A nitrogen-for-oxygen substitution adjacent to a scandium vacancy (N_{O}–V_{Sc}) in cubic Sc2O3 (#206) (charge +2, C1 symmetry, local vibrational mode: the highest of 3) was studied in HSE06 at r2SCAN's lattice (remark: its lab check passed, but had no case like this), where its harmonic wavenumber equals 1423 cm⁻¹. The band of the rock of SiH2 bonded to Si (mixed with the wag of SiH2 bonded to Si; one mode per cell) at the reacting site after the step Si2H6(g) → Si2H5* + H* (at the two atoms of one dimer (bare Si and bare Ge)) on clean Si(001)-2×1 (2.4 nm² cell) was studied in DFT-PBEsol (remark: the product may have lower forms), where its harmonic wavenumber equals 493 cm⁻¹. Within r2SCAN+rVV10, the band of the free O-H stretch of hydrogen-bonded OH2 bonded to Hf (3 modes per cell) on hydroxylated m-HfO2(-111) surface (coverages in nm⁻²: terminal OH 2.3, bridging OH 2.3, H2O 2.3) (1.3 nm² cell) (remark: such values missed their lab check in r2SCAN+rVV10) is found to have a harmonic vibrational frequency (intensity-weighted average) of 3711 cm⁻¹ and a harmonic wavenumber after deuteration (H → D) of 2700 cm⁻¹. Within RPBE at r2SCAN's lattice, a carbon-for-phosphorus substitution (C_{P}) in ZB InP (charge -1, Td symmetry, local vibrational mode: the only one, 3-fold degenerate) is found to have an ω_harm (64-site cell, 1 k-point) of 523 cm⁻¹.